Calculated properties

Within PBE+D3(BJ), a neutral In vacancy in InAlAsSb in R3m (28-atom cell, from the pure elements) (remark: doubtful: it includes the strain energy of another functional's geometry) is found to have a defect formation enthalpy ΔH_f of 3.4 eV.

Within GGA-PBE, a Zn dopant on a Ni site in NiCo2Si6 in C2/m (1 out of 4) is found to have an a-axis lattice constant of 5.409 Å, a length of lattice vector b of 5.407 Å, a c-axis lattice parameter of 8.541 Å, a mean distance between the dopant and its 8 nearest neighbours of 2.464 Å and a relative change in volume per atom of 1.736 %.